wurtzite AlN [No. 186], Cr_Al defect, charge -2, spin 5/2, about C3v symmetry, nucleus: Al with 4 N at 1.87 to 1.90 Å, 5.3 Å from the atom with the most spin, mean of 6 alike by PBEsol on HSE06 geometries → quadrupole coupling eQVzz/h of ²⁷Al 2.11 MHz, net spin on the atom (in its Voronoi cell) 0.003 electrons
α-Al2O3 [No. 167], (Mg_Al–C_Al) defect complex, charge +3, spin 3/2, about C1 symmetry, nucleus: Al with 6 O at 1.83 to 2.02 Å, 2.02 Å from the atom with the most spin by hybrid DFT (HSE06) (remark: the ground state is unsure) → quadrupole coupling eQVzz/h of ²⁷Al 7.10 MHz, field-gradient asymmetry η 0.01, net spin on the atom (in its Voronoi cell) -0.015 electrons, net s spin on the atom (in its PAW sphere) -0.004 electrons, net p spin on the atom (in its PAW sphere) -0.008 electrons, net d spin on the atom (in its PAW sphere) -0.003 electrons